First-principles data

| Crystal | System | Theory | Remark | Result |
|---|---|---|---|---|
| NH2NH adsorbed on Rh(111) precovered with 3.0 CH2CHCH2 per nm² | 1.01 nm² cell | rev-vdW-DF2 | this method missed its lab check on clean surfaces | formation energy ΔEf with respect to gaseous NH3 and H2 0.92 eV; ΔE_ads relative to the clean surface (positive = weaker adsorption) 0.47 eV |
| a-InGaZnO4 (cooled at 3 K/ps) with interstitial Cl | EF = E_CBM, with respect to ½Cl2, site geometry at charge -1: chloride ion, d(Cl–Zn) = 2.33 Å, d(Cl–Ga) = 2.35 Å | HSE06 (relaxed in HSE06) | a learned potential made the glass; not checked against measurements; one site in one model | defect formation energy, q = -1 -0.34 eV |
| C(CH2CH3)CH2CH2CHCH ring adsorbed on Mo(110) | - | optB88-vdW//rev-vdW-DF2 | the same calculation in rev-vdW-DF2 missed its lab check | formation energy ΔEf with respect to gaseous CH4 and H2 4.49 eV |
| SiHSiH on Ru(10-15) | - | rev-vdW-DF2 | this method missed its lab check; an adsorbate has partly split | formation energy ΔEf with respect to gaseous SiH4 and H2 -4.89 eV |
| Hf monovacancy in a-Hf41Si11N48 | unweighted average over sites | PBEsol on r²SCAN geometries | not checked against measurements; a learned potential made the glass; sites were chosen for an easy hop of the host's atom | formation energy under Hf-rich conditions (μ_Hf set to bulk Hf) 3.15 eV |
| interstitial O in amorphous In-Ga-Zn oxide (In:Ga:Zn = 1:2:1) | at a site where it rests at charge 0 as a peroxide ion, with O bonded to Ga at 1.93 Å, Zn at 2.11 Å, and O bonded to Ga at 1.93 Å, In at 2.23 Å, Fermi level at the conduction band minimum, against ½O2 | DD-PBE0 | a learned potential made the glass; not checked against measurements, and a related check on crystals missed; one site in one model | defect formation energy, q = 0 1.19 eV; defect formation energy, q = -2 -2.00 eV |
| F on O's site in amorphous In-Ga-Zn oxide (In:Ga:Zn = 2:1:2) | at an O site originally bonded to Zn at 1.88 Å, Ga at 2.07 Å, In at 2.16 Å, In at 2.34 Å, Fermi level at the conduction band minimum, against ½F2 and ½O2 | HISS | a learned potential made the glass; not checked against measurements; one site in one model | defect formation energy, q = +1 -0.83 eV; defect formation energy, q = -1 -0.40 eV |
| molecule of N2 occupying an interstice in an amorphous oxide of Ga and Zn in the atomic ratio 5:1 | site next to a void, relaxing at q = 0 to an N2 molecule with no N–metal bonds, Fermi level at the CBM, referenced to gas-phase N2 | hybrid DFT (HSE06) | a learned potential made the glass; not checked against measurements; without dispersion; one site in one model | defect formation energy, q = 0 1.27 eV |
| atomic nitrogen adsorbed on iridium (211) | - | r²SCAN+rVV10//rev-vdW-DF2 | the same calculation in rev-vdW-DF2 missed its lab check | formation energy ΔEf with respect to gaseous NH3 and H2 0.23 eV |
| ring-C6 adsorbed on Si-terminated CoSi2(111) | ring-C6: a ring of bare carbon atoms | rev-vdW-DF2 | this method missed its lab check | formation energy ΔEf with respect to gaseous CH4 and H2 13.22 eV |
| oxygen interstitial close to the amorphous HfO2/amorphous In3GaZn2O8 interface | 1.8 Å into the amorphous In3GaZn2O8 from interface 1, bonded to 1 Hf + 1 In + 1 O at charge +2, bonded to 2 Hf + 1 Zn at charge -2, Fermi level at the VBM of amorphous In3GaZn2O8, against O2 molecules | HISS | one site in one model; not checked against measurements | formation energy (q = 0) 0.64 eV |
| Mo(CO)3 adsorbed on tetragonal MoSi2(110) with mixed Mo/Si termination | - | rev-vdW-DF2 | this method missed its lab check | reaction energy to form it from solid molybdenum and gaseous CH4, H2O and H2 4.26 eV |
| Sc(cyclo[CCHCHCHCH])(Me-amd)Cp adsorbed on Al/Sc-terminated Al3Sc(111) | Me-amd: N,N'-dimethylacetamidinate | r²SCAN+rVV10//rev-vdW-DF2 | the same calculation in rev-vdW-DF2 missed its lab check | reaction energy to form it from solid scandium and gaseous CH4, NH3 and H2 12.32 eV |
| interstitial H near the interface of SiO2 on Si(001) (model 2) | 0.1 Å into the Si from interface 2, bonded to 2 Si at charge +1, bonded to 1 Si at charge -1, Fermi level at the VBM of Si, against H2 molecules | HISS | one site in one model; not checked against measurements | formation energy (q = 0) 0.86 eV; formation energy (q = -1) 2.39 eV |
| vacant O site near the boundary between non-crystalline HfO2 and non-crystalline InGaZn4O7 | interface 2, depth 2.9 Å into a-InGaZn4O7, CN(Ga) = 1, CN(Zn) = 3, Fermi energy at the a-InGaZn4O7 VBM, molecular O2 as reference | DFT (r2SCAN) | one site in one model; not checked against measurements | formation energy (q = 0) 3.87 eV |
| interstitial F in non-crystalline In-Zn oxide of metal ratio In:Zn = 1:3 | average over sites, Fermi energy at the conduction band bottom, with respect to ½F2 | DFT (r2SCAN) | a learned potential made the glass; not checked against measurements | defect formation energy, q = -1 -2.78 eV |
| Ti(CH3CH(CH3)O)3(NH3) adsorbed on N/Ti-terminated TiN(100) | - | rev-vdW-DF2 | this method missed its lab check | formation energy w.r.t. Ti(s) + CH4(g) + H2O(g) + NH3(g) + H2(g) -0.19 eV |
| one added water molecule (whole or as two hydroxyls) in amorphous In-Ga oxide (In:Ga = 3:1) | at a site beside a void where it rests at charge 0 as two hydroxyls, with O bonded to Ga at 1.85 Å, In at 2.14 Å, and O bonded to In at 2.13 Å, In at 2.63 Å, Fermi level at the conduction band minimum, against water vapour | HSE06 (relaxed in HSE06) | a learned potential made the glass; not checked against measurements, and a related check on crystals missed; without dispersion; one site in one model | defect formation energy, q = 0 -0.84 eV |
| O-vacancy defect near the interface between HfSiO4 and Si(001) | 0.4 Å into the amorphous HfSiO4 from interface 1, the upper (001) face of Si against HfSiO4, at a site bonded to 1 Hf + 1 Si, Fermi level at the VBM of Si, against O2 molecules | DFT (r2SCAN) | one site in one model; a lower structure may be missing; not checked against measurements | formation energy (q = +2) 5.61 eV |
| Ru monovacancy in a-Ru50Zr50 | unweighted average over sites | RPBE on r²SCAN geometries | not checked against measurements; a learned potential made the glass; sites were chosen for an easy hop of the host's atom | formation energy under Ru-rich conditions (μ_Ru set to bulk Ru) 0.93 eV |
| CH2NCH on Si-terminated NiSi2(111) | - | RPBE//rev-vdW-DF2 | the same calculation in rev-vdW-DF2 missed its lab check; the surface itself rearranges | energy of formation from CH4(g), NH3(g) and H2(g) 3.99 eV |
| N_O defect in a-In-Ga-Zn-O with a cation ratio of In:Ga:Zn = 3:1:2 | original O coordination: 2 Zn at 1.93 and 2.22 Å, 2 In at 2.17 and 2.26 Å, electron chemical potential at the CBM, referred to half a molecule each of N2 and O2 | DD-PBE0 | a learned potential made the glass; not checked against measurements, and a related check on crystals missed; a single hole may be bound too weakly; one site in one model | defect formation energy, q = 0 4.80 eV |
| F on O's site in amorphous In-Ga oxide (In:Ga = 1:1) | at an O site originally bonded to Ga at 2.02 Å, In at 2.09 Å, In at 2.17 Å, In at 2.33 Å, Fermi level at the conduction band minimum, against ½F2 and ½O2 | HSE06 (relaxed in HSE06) | a learned potential made the glass; not checked against measurements; one site in one model | defect formation energy, q = +1 -0.35 eV |
| SiH3SiHSiH3 on Br-covered, Si-terminated TiSi2(111) (C54 phase, Br coverage 8.8 nm⁻²) | supercell area of 1.36 nm² | r²SCAN+rVV10//rev-vdW-DF2 | the same calculation in rev-vdW-DF2 missed its lab check on clean surfaces; the surface itself rearranges; the layer rearranges into a higher form than its reference, and a lower one may exist; the layer has a lower arrangement that the search missed; the search may have missed a lower arrangement of the layer; may include a further rebuilding of the surface; the layer is metastable | formation energy ΔEf with respect to gaseous SiH4 and H2 0.02 eV; ΔE_ads relative to the clean surface (positive = weaker adsorption) 0.69 eV |
| MoO(NH3)Cl3* on the Mo/N-terminated β-Mo2N(001) surface | - | RPBE//rev-vdW-DF2 | the same calculation in rev-vdW-DF2 missed its lab check | formation energy w.r.t. Mo(s) + HCl(g) + NH3(g) + H2O(g) + H2(g) -5.03 eV |
| interstitial oxygen in amorphous indium gallium zinc oxide (In:Ga:Zn = 10:1:1) | peroxide site, distances for charge 0: r(In–O_a) = 2.09, 2.24 Å, r(Zn–O_b) = 2.06 Å, r(In–O_b) = 2.14 Å, EC − EF = 0, ref. ½O2 | HSE06 (relaxed in HSE06) | a learned potential made the glass; not checked against measurements, and a related check on crystals missed; one site in one model | defect formation energy, q = 0 0.79 eV; defect formation energy, q = -2 -0.82 eV |
| Al(C2H5)F adsorbed on Al/Ni-terminated NiAl(110) | - | r²SCAN+rVV10//rev-vdW-DF2 | the same calculation in rev-vdW-DF2 missed its lab check | reaction energy to form it from solid aluminum and gaseous CH4, HF and H2 -1.45 eV |
| CH adsorbed on Ni-terminated δ-Ni2Si(100) (axes b < a < c) | - | r²SCAN+rVV10//rev-vdW-DF2 | the same calculation in rev-vdW-DF2 missed its lab check | formation energy ΔEf with respect to gaseous CH4 and H2 1.61 eV |